Simulation summary

According to PBEsol, the (10-10) surface of HfZr2N3 (space group P-3m1) (11.1 Å film) has a surface formation energy of 2.79 J/m2. At the PBE+rVV10L level, a (11-20)-oriented hexagonal CoPd surface (space group P-6m2) (9.3 Å film) (remark: doubtful: it includes the strain energy of another functional's geometry) shows a surface formation energy of 2.10 J/m2. At the PBE level, the (110) surface of cubic magnesium oxide (MgO) (space group Fm-3m) (15.0 Å film) shows a surface formation energy of 2.16 J/m2. In the lab, MgO (Fm-3m) shows a surface energy of 1.2 J/m² (experimental). According to PBEsol, a (0001)-oriented ilmenite nickel titanate surface (18.4 Å film) (remark: doubtful: it includes the strain energy of another functional's geometry) has a surface formation energy of 1.43 J/m2. At the PET-MAD-S 1.6 (machine-learned potential) level, a (100)-oriented tetragonal Hf4N3 surface (space group I4/mmm) (4.5 Å film) shows a surface formation energy of 1.83 J/m2. At the MACE-MPA-0 (machine-learned potential) level, a (111)-oriented antifluorite potassium hexachloroplatinate surface (space group Fm-3m) (5.8 Å film) shows a surface formation energy of 0.07 J/m2. According to r²SCAN, a (11-20)-oriented rhombohedral TaSiC2 surface (space group R3m) (6.4 Å film) (remark: doubtful: it includes the strain energy of another functional's geometry) has a surface formation energy of 1.95 J/m2. At the PBEsol level, a (100)-oriented orthorhombic AlB2N2P surface (space group Imm2) (5.1 Å film) shows a surface formation energy of 1.46 J/m2. At the r²SCAN level, a (11-20)-oriented rhombohedral ordered PbS0.6Se0.2Te0.2 surface (space group R3m) (8.6 Å film) (remark: doubtful: it includes the strain energy of another functional's geometry) shows a surface formation energy of 0.26 J/m2. According to r²SCAN+rVV10, the (010) surface of monoclinic ZrO2 (space group P21/c) (5.2 Å film) (remark: doubtful: it includes the strain energy of another functional's geometry) has a surface formation energy of 2.76 J/m2. As measured, ZrO2 (monoclinic, P21/c) has a mean surface energy of 3.4 J/m² (surface enthalpy, anhydrous surface, averaged over facets, calorimetry on nanoparticles). According to PET-OMat-S (machine-learned potential), a (010)-oriented oP10-iron tetraboride surface (10.5 Å film) has a surface formation energy of 3.78 J/m2. At the PET-OMat-S (machine-learned potential) level, a (110)-oriented γ-nickel surface (7.3 Å film) shows a surface formation energy of 2.46 J/m2. As measured, Ni (Fm-3m) has a mean surface energy of 2.28 J/m² (crystal-vapor).